First-principles data

| compound | symmetry | case | method | remark | result |
|---|---|---|---|---|---|
| Ag3PuBr8 | R-3m | - | r²SCAN+rVV10 | - | net magnetisation M of the isolated layer 3 μB per formula unit; layer thickness between outermost atomic planes 3.35 Å; layer strain upon isolation from the bulk 0.0 %; centre-to-centre layer separation in the crystal 6.23 Å; shortest distance between atoms in adjacent layers 3.76 Å |
| Mn₃Fe₄V₆O₂₄ | P1̄ | (010) slab, outermost layer O (out of FeO₃), subsurface FeO₂ (out of FeO₃) and V, from the bulk band edges | hybrid DFT (HSE06) | - | CBM depth below vacuum 4.77 eV |
| CaAu3Ga | Pa-3 | (111) surface, ending in 3 Au over 3 Ca | DFT (r2SCAN) | - | mean of the two principal surface stresses (tension positive) 0.5 N/m |
| Sr₈Mn₂FeN₈ | C2/m | (110) slab, outermost layer Sr, subsurface N | DFT (r2SCAN) | - | local magnetic moment of the topmost Mn atoms 0.30 μB; local magnetic moment of the topmost Fe atoms 2.41 μB |
| Cd₂P₆O₁₇ | P2₁/c | C(O), 2a position with (x, y, z) = (0, 0, 0) | r²SCAN with HSE06 band edges | By its imaginary polar vibration the perfect crystal would distort at 0 K, and these numbers are for the undistorted form | number of unpaired electrons (q = +2) 0.00; number of unpaired electrons (q = +1) 1; number of unpaired electrons (q = 0) 2; number of unpaired electrons (q = -1) 1; number of unpaired electrons (q = -2) 0.00 |
| CdZn2Te3 | Cc | N on Te's site, site 4a at 0.11 0.42 0.37 | r²SCAN+rVV10 with HSE06 band edges | - | ε(0/−1) − Ev 0.06 eV; Ec − ε(0/−1) 1.96 eV |
| MgCdTe₂ | R3m | F(Te), lattice site 3a (0 0 0.37), growth environment most favourable for its incorporation | r²SCAN+rVV10 with HSE06 band edges | - | formation energy (charge +1, Fermi level at VBM) 0.74 eV; formation energy (charge -1, Fermi level at VBM) 3.74 eV |
| α-Y₂Si₂O₇ | - | (001) slab, outermost layer O, subsurface O, O and Si | DFT (r2SCAN) | - | surface formation energy 1.07 J/m² |
| HfSiO₄ | I4₁/amd | (Si(Hf) + V(Hf)) complex | hybrid DFT (HSE06) | the host may rearrange around Si_Hf–v_Hf(+3); the host may rearrange around Si_Hf(+2); the host may rearrange around v_Hf(+2) | E_bind (p-type limit, EF = Ev, positive = bound) 1.32 eV |
| α-Si₃N₄ | - | Oᵢ | r²SCAN with HSE06 band edges | - | ε(+1/0) − Ev 1.00 eV; Ec − ε(+1/0) 5.14 eV; ε(0/−2) − Ev 2.65 eV; Ec − ε(0/−2) 3.49 eV |
| YSbS₃ | P2₁/m | Mg(Y), under the most favorable growth conditions for the defect | r²SCAN+rVV10 with HSE06 band edges | - | formation energy with the Fermi level at midgap 0.44 eV |
| zinc-blende ZnTe | - | interstitial Ag diffusion, +1 charge state | hybrid DFT (HSE06) | this method missed its lab check | migration barrier in all three dimensions 0.25 eV |